First-principles data

HSE06 run on polar orthorhombic Hf0.5Zr0.5O2 (space group 29) with cation-site Lu at 12.5% and compensating O vacancies on 3.12% of the O sublattice, σ = 0, single SQS configuration, Hf14Zr14Lu4O62 (remark: not checked against measurements) finished: calculated band gap (counting any defect levels) = 5.38 eV
HSE06 ΔSCF on r2SCAN+rVV10 geometries run on a-SiO2 functionalized with OH at 4.1 groups/nm², C atom (in a molecule with no bond to the surface; bonded to 3 H and N; one of 3 alike) of intact adsorbed NMe3, coverage 0.69 × 10¹⁴ cm⁻² (remark: not checked against measurements; one small patch, and a learned potential made the glass; the surface is metastable, as it has a lower form; at best metastable, as a reacted form is lower) finished: core-level C 1s binding-energy shift (relative to C bonded to 3 H and N in gaseous NMe3) = 0.58 eV
HSE06 run on H interstitial in amorphous In-Ga-Zn-O (In:Ga:Zn = 3:1:1), N = 168 atoms, sample 2 (remark: a learned potential made the glass; the activation energy is too high, to judge by measurements; the highest saddle's energy is only estimated) finished: long-range migration barrier from the deepest site (charge +1) = 1.46 eV
harmonic transition-state theory on RPBE//rev-vdW-DF2 run on reaction HiPr-amd* → iPr-amd* + H* on Ni/Si-terminated NiSi(111), HiPr-amd: N,N'-diisopropylacetamidine, iPr-amd: N,N'-diisopropylacetamidinate finished: log10 of the forward rate constant in s⁻¹ (200 °C) = 7.5, log10 of the forward rate constant in s⁻¹ (300 °C) = 8.5, log10 of the forward rate constant in s⁻¹ (400 °C) = 9.2, log10 of the backward rate constant in s⁻¹ (300 °C, per site at unit coverages) = 3.5, log10 of the reaction probability per collision from the gas (300 °C) = -10.7
r2SCAN run on amorphous In-Ga-Zn oxide (In:Ga:Zn = 1:3:2), Ga atom (neighbours O at 1.78, 1.84 and 1.88 Å; nearest metal In at 3.11 Å; 1.77 Å from the defect) at an O vacancy (charge +1; the missing O was bonded to 2 Ga and 1 Zn; nearest metals Ga at 1.8 Å, Ga at 1.8 Å, Zn at 2.1 Å, Ga at 2.9 Å and Zn at 3.5 Å) (remark: not checked against measurements; a learned potential made the glass; this method's Ga and In couplings were 30 to 70% too small in two measured radicals; the isotropic part lacks core polarization; this form is never the stable one in HSE06) finished: isotropic ⁶⁹Ga hyperfine coupling = 475 MHz, principal ⁶⁹Ga hyperfine value (smallest in size) = 433 MHz, principal ⁶⁹Ga hyperfine value (middle in size) = 437 MHz, principal ⁶⁹Ga hyperfine value (largest in size) = 556 MHz
r2SCAN+rVV10 run on single Rh atom on free-standing monolayer 1H-WS2 with a V_WS6 vacancy complex (one W and its six S neighbours missing), adsorption site, 74-atom periodic sheet finished: highest filled level relative to the vacuum (on the atom's side) = -5.70 eV, lowest empty level relative to the vacuum (on the atom's side) = -5.45 eV
r2SCAN+rVV10 run on BCl3 adsorbed on a bare RuAl(110) slab, coverage 1.00 per nm², reacted: split into BCl2 (on Ru) and Cl (on Al and Ru), 1 B-Cl bond opened (remark: this method missed its lab check; other products may be lower) finished: reactive adsorption energy from the gas (negative if exothermic) = -2.76 eV
PBEsol run on interfacial hydrogen interstitial in coincidence-matched Al3Sc(111)/TiN(111) with the TiN slab terminated by N, one solute per 0.87 nm² of interface, lattice-matched at 1:4 surface cells with a 0° twist, mismatch strain of -3.4% and -3.4% taken up by TiN (remark: not checked against measurements; an idealized interface, with no sites tried inside the TiN) finished: segregation energy from an interstitial site in bulk Al3Sc (negative if bound) (most stable site) = -0.77 eV
LAK with a full core hole on r2SCAN geometries run on amorphous In-Ga-Zn-O (In:Ga:Zn = 1:3:6), O atom (neighbours Ga at 1.87 Å (which has 4 O), Zn at 1.90 Å (4 O), Zn at 1.95 Å (4 O), Zn at 2.21 Å (4 O)), quenched sample no. 3, free of defects, convolved with a 1 eV broadening function, energies calibrated on the observed peak of ZnO (remark: not checked against measurements; a learned potential made the glass) finished: peak cross-section of the O K-edge absorption (1st of 3 peaks) = 1.17 Mb, peak cross-section of the O K-edge absorption (2nd of 3 peaks) = 1.13 Mb, peak cross-section of the O K-edge absorption (3rd of 3 peaks) = 0.35 Mb
HSE06 on r2SCAN geometries run on P-substituted 3C-SiC (F-43m) at a doping level of 1.8×10²¹ atoms/cm³ (3.7% of Si lattice positions), neutral dopants arranged periodically, fixed undoped r2SCAN cell, without spin-orbit interaction (remark: not checked against measurements) finished: number of free electrons per dopant = 1, calculated band gap of the undoped host = 2.224 eV
CCSD(T)//ωB97X-D3(BJ) run on gas-phase dissociative ionization e⁻ + CuCl(NCMe) → Cu(NCMe)⁺ + Cl + 2 e⁻, NCMe: acetonitrile (remark: not checked against measurements) finished: thermochemical threshold energy at 0 K = 10.64 eV
ωB97M-V/SMD//B3LYP-D4 with 12 explicit outer waters run on aqueous [Fe(H2P2O7)(H2O)4]⁺, octahedral, sextet, ligand bound by 2 phosphoryl O, protonated at phosphoryl O ×2; ligand, in any protonation state: pyrophosphate finished: total intrinsic atomic orbital charge on the outer waters = 0.67 e
ωB97M-V//r2SCAN+rVV10 run on surface-fluorinated β-Ga2O3(010), 11.6 F nm⁻², reaction Ga* + 3 F* + 3 Hacac(g) → Ga vacancy + Ga(acac)3(g) + 3 HF(g) at a top Ga atom (originally bonded to 3 F and 2 O), in-plane supercell area: 1.37 nm2 (remark: r2SCAN+rVV10 missed its lab check on which materials etch; the surface is metastable, as it has a lower form) finished: overall reaction energy per atom removed = 3.53 eV
r2SCAN+rVV10 run on a rearranged form of bare monoclinic HfO2(001), after adsorbing 5.7 HCl per nm², 1.05 nm² cell (remark: a rebuilt layer, which a real surface needn't reach) finished: shift of the vacuum level from the unmodified surface (against the potential deep in the slab) = 0.05 eV
LAK + Landauer transport run on the Σ15 (5-12)[11-2] symmetric tilt grain boundary in fcc Ir (remark: the same calculation in r2SCAN missed its lab check) finished: specific resistance = 0.530 fΩ m², mean electron reflection probability = 51.6 %, Landauer conductance per area = 0.9725 ×10¹⁵ S/m²
RPBE//rev-vdW-DF2 run on the reaction BC* → B* + C* on Ru(0001) (remark: not checked against measurements) finished: reaction energy (each species adsorbed separately) = -0.10 eV
r2SCAN+rVV10//rev-vdW-DF2 run on the reaction Rh(C2H4)2(Cp)* + O* → Rh(C2H4)2* + cyclo[CH(O)CHCHCHCH]* on Rh(111) (remark: this method puts whole depositions too far uphill; the slab's lower magnetic state isn't used) finished: reaction energy (each species adsorbed separately) = -1.00 eV
transition-state theory on HSE06-D3(BJ)//r2SCAN+rVV10 run on Si(111):H (1 H per top Si), etch step (*Si)GeH(OH)2 + HF(g) + H2O(g) → *SiH + GeHF(OH)2(g) + H2O(g) (HF breaking the last Ge-Si back bond, with H2O as the proton's relay), lateral cell size: 1.15 nm² (remark: r2SCAN+rVV10 missed its lab check on barriers) finished: log10 of the rate constant of crossing the barrier in s⁻¹ (from the adsorbed state, 25 °C) = -21.3, log10 of the rate constant of crossing the barrier in s⁻¹ (from the adsorbed state, 250 °C) = -6.6, log10 of the rate constant of crossing the barrier in s⁻¹ (from the adsorbed state, 600 °C) = 1.2
TASK on r2SCAN geometries run on rhombohedral InGaZnO4 (R3m) with La substituting for 25% of the In (3.1×10²¹ dopants per cm³), layered Ga/Zn ordering, periodically repeated neutral impurities, r2SCAN lattice of the pure host crystal, spin-orbit coupling not included (remark: not checked against measurements) finished: dopant scattering potential for electrons (rms matrix element times cell volume, between states 1.12 Å⁻¹ apart and 2.69 eV from the band edge) = 30 eV Å³
scalar-relativistic Hartree-Fock run on B + Te system (two neutral atoms in free space), lowest-energy electronic solution found, head-on encounter, energy as ECM (remark: not checked against measurements) finished: distance of closest approach (at 1000 eV) = 0.4073 Å, distance of closest approach (at 3000 eV) = 0.2564 Å
rev-vdW-DF2 run on the reaction CH3CHCH* → CH2CHCH* + H* on Si-terminated C54-TiSi2(111) finished: C-H distance in the transition state (breaking bond) = 1.64 Å, magnitude of the transition state's imaginary frequency (rigid slab) = 870 cm-1, net Bader charge on the adsorbate in the transition state = -1.32 e, zero-point correction to the forward barrier = -0.12 eV
ωB97M-V//r2SCAN+rVV10 run on (10-10) surface of fluorinated wurtzite-type ZnO, 11.9 F atoms/nm², reaction Zn(CH3COO)2* → Zn vacancy + Zn(CH3COO)2(g) at a top Zn atom (originally bonded to 4 F and 1 O), in-plane supercell area: 1.34 nm2 (remark: not checked against measurements; the surface is metastable, as it has a lower form) finished: desorption energy of the etch product = 3.54 eV
CCSD(T)//ωB97X-D3(BJ) run on gas-phase negative ion formation via e⁻ + ZrO2 → ZrO⁻ + O (remark: not checked against measurements) finished: thermochemical threshold energy at 0 K = 5.23 eV
rev-vdW-DF2 run on CH3CH2CH2 adsorbed on Ru/Si-terminated CsCl-type RuSi(110) finished: net Bader charge on the adsorbate = -0.18 e, work function change on adsorption (one adsorbate per 0.97 nm²) = -0.43 eV, highest harmonic wavenumber of the adsorbate = 3013 cm-1
PBE0-D3(BJ)//ωB97X-D3(BJ) run on vapor-phase Ca(OH) splitting into one calcium atom and OH (remark: not checked against measurements) finished: bond dissociation energy at 0 K = 4.08 eV
ωB97M-V//ωB97X-D3(BJ) run on dissociative electron capture by gaseous SnFBr3 to give SnBr3 + F⁻ (remark: not checked against measurements) finished: thermochemical threshold energy at 0 K = 1.20 eV
HSE06 (relaxed in HSE06) run on interstitial O in amorphous InGaZnO4, at a site where it rests at charge 0 as a peroxide ion, with O bonded to Ga at 1.91 Å, In at 2.63 Å, and O bonded to In at 2.17 Å, In at 2.24 Å, Fermi level at the conduction band minimum, against ½O2 (remark: a learned potential made the glass; not checked against measurements, and a related check on crystals missed; one site in one model; includes a lasting rearrangement of the glass) finished: formation energy (charge -2) = -1.39 eV
transition-state theory on rev-vdW-DF2//r2SCAN+rVV10 run on bare Cu(111) surface, reaction [C5H9O2]* + HfCp(NMe2)3 → NMe2* + [C5H9O2]Hf(C5H5)(NMe2)2* (HfCp(NMe2)3 = (cyclopentadienyl)tris(dimethylamido)hafnium) at a full inhibitor layer of pivalic acid (bound by tBuCOOH → C5H9O2* + ½ H2; 3.4 per nm²), less one molecule per cell,, 1.48 nm² supercell, gas pressure 10 Pa (remark: not checked against measurements; a lower path may exist; a product has no bond to the surface, and might desorb; with estimated vibrations) finished: log10 of the net rate per site in s⁻¹, ignoring competing reactions (150 °C) = -12.6, log10 of the net rate per site in s⁻¹, ignoring competing reactions (250 °C) = -10.7, log10 of the net rate per site in s⁻¹, ignoring competing reactions (350 °C) = -9.4
HSE06 (relaxed in HSE06) run on fluorine substituting for oxygen in amorphous indium gallium oxide with In:Ga = 2:1, O site, pre-defect bonds 1.92/1.93 Å to Ga and 2.12/2.17 Å to In, EF = EC, vs. ½F2 and ½O2 (remark: a learned potential made the glass; not checked against measurements; one site in one model) finished: formation energy (charge +1) = -0.72 eV
r2SCAN run on glassy In2O3, O atom (bonded to 4 In; 3.23 Å from the defect) at an O vacancy (charge +2; the missing O was bonded to 4 In; nearest metals In at 2.3 Å, In at 2.5 Å, In at 2.5 Å, In at 2.6 Å and In at 3.1 Å) (remark: such values missed their lab check; a learned potential made the glass) finished: quadrupole coupling C_Q of ¹⁷O = 2.29 MHz, field-gradient asymmetry η = 0.85
ωB97M-V//ωB97X-D3(BJ) run on gas-phase reaction SiCl3(CH2CH2CH3) + Si(OCH3)(OSiH3)3 → SiCl2(OCH3)(CH2CH2CH3) + SiCl(OSiH3)3, second reactant: a molecular model of a methoxy group; surface modeled: silica (remark: not checked against measurements; part of the path wasn't followed, so the barrier may be higher) finished: activation enthalpy at 298 K (from separated reactants, singlet path) = 85.1 kJ/mol
optB88-vdW//rev-vdW-DF2 run on reaction HCl* + O* → OH* + Cl* on Mo/N-terminated β-Mo2N(001) (remark: the same calculation in rev-vdW-DF2 missed its lab check; no saddle, as the path falls straight to the products; the top lies below the separated reactants or products) finished: energy of the proposed path's top above the separately adsorbed reactants = -0.49 eV